r2SCAN+rVV10 with HSE06 band edges predicts that P21/m MoTe2(001) on Pmc21 AlGaN2(010) [wurtzite (10-10)] (remark: this method failed a lab check: a barrier's change between two metals on one substrate) has an electron barrier of 2.41 eV and a hole barrier of 1.98 eV.

r2SCAN+rVV10 with HSE06 band edges predicts that a cubic ScS(100)/cubic ZnS(100) stack, lattice match 2 (remark: this method failed a lab check: a barrier's change between two metals on one substrate) has an electron barrier of 0.537 eV and a hole barrier of 2.87 eV.

r2SCAN+rVV10 with HSE06 band edges predicts that a fcc Ag(100)/tetragonal Ba$_{3}$In$_{2}$O$_{6}$(001) stack (remark: this method failed a lab check: a barrier's change between two metals on one substrate) has an electron barrier of -0.0201 eV and a hole barrier of 2.14 eV.

r2SCAN+rVV10 with HSE06 band edges gives I4/mcm W5Si3(100) on Fd-3m C(100), fit 2 (remark: this method failed a lab check: a barrier's change between two metals on one substrate) an electron barrier of 3.98 eV and a hole barrier of 1.32 eV.

r2SCAN+rVV10 with HSE06 band edges predicts that the Ce(111)/YF$_{3}$(111) interface has an electron barrier of 2.83 eV.

In experiments on Pt on Ga2O3 (β), the Schottky barrier for electrons is 1.01 eV (3e+17 carriers per cm³, n-type, ideality factor 1.07, I-V). r2SCAN+rVV10 with HSE06 band edges gives Fm-3m Pt(110) on C2/m Ga2O3(100) (remark: this method failed a lab check: a barrier's change between two metals on one substrate) an electron barrier of 0.772 eV and a hole barrier of 3.40 eV.

r2SCAN+rVV10 with HSE06 band edges predicts that a fcc Au(100)/monoclinic CuNbO$_{3}$(110) stack (remark: this method failed a lab check: a barrier's change between two metals on one substrate) has an electron barrier of 0.626 eV and a hole barrier of 1.62 eV.

r2SCAN+rVV10 with HSE06 band edges gives a tetragonal Pd$_{4}$Se(001)/cubic BeS(100) stack (remark: this method failed a lab check: a barrier's change between two metals on one substrate) an electron barrier of 2.42 eV and a hole barrier of 1.66 eV.